Simulation summary

Q: What does ωB97M-V/C-PCM//B3LYP-D4 give for the reaction in water in which the HO2⁻ anion oxidizes the Si–H bond of SiH(OH)2-H (1 M etchant, +3 explicit H2O, multi-step oxidation) (remark: this method missed its lab check; probably too high, as this functional overestimates saddles with a long O-O bond)?
A: The ΔG‡(25 °C, largest rise from reactants or any earlier minimum) is 62.8 kJ/mol and the log10 of the per-bond transition state theory rate in s⁻¹ at 25 °C in 1 M etchant is 1.8.

Task: estimate the LC-ωPBE-D3(BJ)/SMD//B3LYP-D4 result for the cleavage of the B–O bond in the borosilicate glass model cluster B(OH)2-OSi(OH)3 by aqueous HF (no further explicit waters, etchant at 1 mol/L, associative path) (remark: this method missed its lab check).
Answer: ΔG‡(25 °C, largest rise from reactants or any earlier minimum) 98.8 kJ/mol and log10 of the per-bond transition state theory rate in s⁻¹ at 25 °C in 1 M etchant -4.5

Task: estimate the r2SCAN-D4/SMD//B3LYP-D4 result for aqueous Sc-O scission with H3PO4 as the etching species (ScCl2(H2O)-OSc(OH)2(H2O) cluster for Sc2O3) (extra explicit waters: 3, etchant: 1 M, path: new group binds to the metal first) (remark: this method missed its lab check; the metal has fewer neighbors than in many solids, so may react far more easily than its film; the metal may hold too few waters; ωB97M-V's barriers on metals are below measured ones; forms with a further bridge, which can be much lower, were left out).
Answer: ΔG‡(25 °C, largest rise from reactants or any earlier minimum) 37.1 kJ/mol and log10 of the per-bond transition state theory rate in s⁻¹ at 25 °C in 1 M etchant 6.3

Task: estimate the DLPNO-CCSD(T)/CBS//B3LYP-D4 plus ωB97M-V/SMD solvation result for the aqueous cleavage of the Si-B bond of SiH2(OH)-BH3⁻ (a cluster model of boron-doped silicon) by water (helped by NH3) (3 further explicit waters, etchant at 1 mol/L, direct path with no adduct) (remark: this method missed its lab check).
Answer: ΔG‡(25 °C, largest rise from reactants or any earlier minimum) 152.3 kJ/mol and log10 of the per-bond transition state theory rate in s⁻¹ at 25 °C in 1 M etchant -13.9